DFT results

Ca3Lu2Ni6Y (No. 65), in the unit cell of Ca3YLu2Rh6 by LDA => average DOS within approximately ±0.4 eV of the Fermi level 0.600 states/eV per atom
PtAgBi2 (P-3m1) by HSE => average DOS within approximately ±0.4 eV of the Fermi level 0.302 states/eV per atom
Ir3NiSi2 (P-4m2) by HSEsol => average DOS within approximately ±0.4 eV of the Fermi level 0.387 states/eV per atom
CdGeMgRh2 (No. 8) by HSE12s => average DOS within approximately ±0.4 eV of the Fermi level 0.346 states/eV per atom, Mg2Rh2Ge–Cd2Rh2Ge mixing energy (Immm endmembers as reference) -2.435 meV atom⁻¹
AsCa2Mn4N2P (No. 38) by AM05 (remark: not the ground state) => average DOS within approximately ±0.4 eV of the Fermi level 0.692 states/eV per atom, electron spin polarization in an energy window around EF -19.28 %, max. atomic spin moment ms 1.210 μB
LaP4Sn3 (No. 221) by HLE17 (remark: doubtful) => average DOS within approximately ±0.4 eV of the Fermi level 0.370 states/eV per atom
AgPd4 (No. 12) by r²SCAN+rVV10 => average DOS within approximately ±0.4 eV of the Fermi level 1.386 states/eV per atom
Nb2Si2Ti (No. 127) by GGA-PBEsol => average DOS within approximately ±0.4 eV of the Fermi level 0.392 states/eV per atom, arithmetic mean of the Voigt and Reuss shear moduli 131.9 GPa, Young's modulus E in the Hill approximation 322.4 GPa, C11 365.4 GPa, C12 102.1 GPa, C13 120.7 GPa
AgAuIn4 (No. 123) by TM => average DOS within approximately ±0.4 eV of the Fermi level 0.343 states/eV per atom
HgMnSSe (No. 8) by GGA-PBEsol (remark: not the ground state) => average DOS within approximately ±0.4 eV of the Fermi level 0.129 states/eV per atom, electron spin polarization in an energy window around EF -10.01 %, max. atomic spin moment ms 4.237 μB
GePb3Sc4 (No. 8) by GGA-PBEsol => average DOS within approximately ±0.4 eV of the Fermi level 0.614 states/eV per atom, ω_max(Γ) of the simulation cell 228.8 cm-1, ScPb–ScGe mixing energy (Cmcm endmembers as reference) 56.45 meV atom⁻¹
CrIr3 (No. 221) by TASK (remark: doubtful) => average DOS within approximately ±0.4 eV of the Fermi level 0.736 states/eV per atom, electron spin polarization in an energy window around EF 28.06 %, max. atomic spin moment ms 2.988 μB